DFT results

Crystal	Space group	Case	Method	Result
Ca2 Na1 Pt2	Immm	-	r²SCAN	mass density 7.20 g cm⁻³; energy relative to the most stable decomposition products 60 meV per atom; atomisation energy per atom 4.04 eV atom⁻¹; DOS(E_F) 0.29 per eV per atom
Be2 Co1 Ni1	P4/mmm	-	r²SCAN	mass density 6.58 g cm⁻³; atomisation energy per atom 4.59 eV atom⁻¹; DOS(E_F) 0.42 per eV per atom
Ac5 Co1 Se4	R-3m	-	PBEsol	total magnetic moment per atom 0.00 μB/atom
AgPbMgF5	Pm	-	r²SCAN, of the electrons alone, at long wavelengths	refraction index 1.715; birefringence 0.092
Bi2 Cs2 I1 Pt2	I4/mmm	-	r²SCAN+rVV10	V/N 35.9 Å³/atom
Al1 I1 O3 Ti1	R-3	-	r²SCAN	energy relative to the most stable decomposition products 109 meV per atom
Cd1 Na1 Sb1	P63mc	temperature: 300	Boltzmann equation in PET-MAD, on a structure that the potential relaxed and DFT didn't	relative coherence contribution to the lattice thermal conductivity at room temperature (BTE, machine-learned potential) 7 %; Γ_4ph/Γ_total of heat-carrying modes (300 K, BTE, ML potential) 9 %; MLIP-BTE mean free path Λ_50 at 50% thermal conductivity accumulation at room temperature 17.1 nm
SrCuSbF	P4/nmm	-	r²SCAN+rVV10	energy relative to the most stable decomposition products 44 meV per atom; DOS(E_F) 0.22 per eV per atom
Cl4 In1 Tl3	P4mm	-	r²SCAN+rVV10	ε_s 46.9
TaAs2S2	P3m1	-	isotropic Eliashberg theory in PBEsol	superconducting critical temperature T_c from the isotropic Eliashberg equations 4.0 K
P1 Rh1 Sr1	P-6m2	-	PBEsol	E_form -0.93 eV atom⁻¹
KNaAl2Se4	I422	-	r²SCAN	ε_∞ 4.77